Calculated properties

Crystal	System	Theory	Result
gaseous SiH2(NHtBu)2⁺	doublet, cation of: bis(tert-butylamino)silane (BTBAS)	ωB97X-D3(BJ)	Hirshfeld charge of the silicon atom 0.47 e; Hirshfeld charge on each terminal H atom bonded to the central Si -0.04 e; least positive Hirshfeld charge on one tert-butylamido ligand 0.10 e; most positive Hirshfeld charge on one tert-butylamido ligand 0.52 e; Hirshfeld spin on Si 0.04; Hirshfeld spin population on each terminal H atom bonded to the central Si 0.01
gaseous SiCl3(OCH2CF3)⁺	doublet, cation of: trichloro(2,2,2-trifluoroethoxy)silane	ωB97X-D3(BJ)	Hirshfeld charge of the silicon atom 0.44 e; lowest net atomic charge on Cl from Hirshfeld population analysis -0.01 e; maximum Cl partial atomic charge (Hirshfeld) 0.00 e; Hirshfeld charge on the 2,2,2-trifluoroethoxo ligand 0.56 e; Hirshfeld spin on Si 0.01; minimum stockholder (Hirshfeld) spin population at an individual Cl atom 0.00
gaseous SiH4⁺	doublet, rearranged, cation of: silane	ωB97X-D3(BJ)	Hirshfeld charge of the silicon atom 0.67 e; lowest net atomic charge on H from Hirshfeld population analysis 0.03 e; maximum H partial atomic charge (Hirshfeld) 0.14 e; Hirshfeld spin on Si 0.80; minimum stockholder (Hirshfeld) spin population at an individual H atom 0.03; maximum Hirshfeld atomic spin population for H 0.06
gaseous Si(iBu)Cl2⁺	singlet, cation of: dichloro(isobutyl)silicon	ωB97X-D3(BJ)	Hirshfeld charge of the silicon atom 0.57 e; Hirshfeld charge on the isobutyl ligand 0.30 e; Hirshfeld atomic charge of each Cl 0.06 e
gaseous Si(NMe2)2(NEtMe)⁺	singlet, cation of: bis(dimethylamido)(ethylmethylamido)silicon	ωB97X-D3(BJ)	Hirshfeld charge of the silicon atom 0.62 e; Hirshfeld charge per dimethylamido ligand 0.12 e; Hirshfeld partial charge on the ethylmethylamino group 0.14 e
gaseous SiF2(OiPr)	name: difluoro(isopropoxo)silicon	ωB97X-D3(BJ)	Hirshfeld charge of the silicon atom 0.48 e; lowest net atomic charge on F from Hirshfeld population analysis -0.20 e; maximum F partial atomic charge (Hirshfeld) -0.19 e; net Hirshfeld charge on the OiPr ligand -0.08 e; Hirshfeld spin on Si 0.75; Hirshfeld spin population per F atom 0.07
gaseous SiH3(vinyl)	name: vinylsilane	ωB97X-D3(BJ)	Hirshfeld charge of the silicon atom 0.31 e; Hirshfeld charge on each terminal H atom bonded to the central Si -0.07 e; total Hirshfeld charge on the vinyl (C2H3) moiety -0.10 e
gaseous SiHF2⁻	singlet, anion of: difluorosilyl radical	ωB97X-D3(BJ)	Hirshfeld charge of the silicon atom -0.18 e; Hirshfeld charge of the hydrogen atom -0.19 e; Hirshfeld atomic charge of each F -0.32 e
gaseous SiPhF3	name: trifluoro(phenyl)silane	ωB97X-D3(BJ)	Hirshfeld charge of the silicon atom 0.58 e; Hirshfeld charge on the phenyl ligand -0.01 e; Hirshfeld atomic charge of each F -0.19 e
gaseous SiMe3Cl	name: chlorotrimethylsilane	ωB97X-D3(BJ)	Hirshfeld charge of the silicon atom 0.39 e; Hirshfeld group charge of each methyl ligand -0.07 e; Hirshfeld charge of the chlorine atom -0.17 e
gaseous SiMeI⁻	doublet, anion of: iodo(methyl)silicon	ωB97X-D3(BJ)	Hirshfeld charge of the silicon atom -0.31 e; Hirshfeld charge of the methyl ligand -0.28 e; Hirshfeld charge of the iodine atom -0.41 e; Hirshfeld spin on Si 0.82; integrated Hirshfeld spin density on the methyl group 0.10; Hirshfeld spin on I 0.08
gaseous SiMe3(NEt2)⁺	doublet, cation of: (diethylamino)trimethylsilane	ωB97X-D3(BJ)	Hirshfeld charge of the silicon atom 0.46 e; Hirshfeld group charge of each methyl ligand -0.01 e; Hirshfeld charge of the diethylamido group 0.57 e; Hirshfeld spin on Si 0.03; minimum Hirshfeld spin population on a single methyl ligand 0.00; highest Hirshfeld spin density on any one methyl ligand 0.03